We ran r2SCAN on the (103) EuPt₂Si₂ surface (I4/mmm, #139) and found that its r²SCAN adsorption energy E_ads of molecularly adsorbed CH₄ is -0.21 eV.
When Pd₃PtB₂ (P2₁, #4) is calculated with r2SCAN, the net magnetic moment μ is 0.00 μB per atom.
We ran HSE06 on Sr2Ce2O5 (Pbam) and found that its calculated band-gap energy is 2.02 eV.
We ran r2SCAN+rVV10 on the (100) NaLi₃TiTeSe₃ surface (P2₁, #4) and found that its E_vac − E_VBM is 5.75 eV.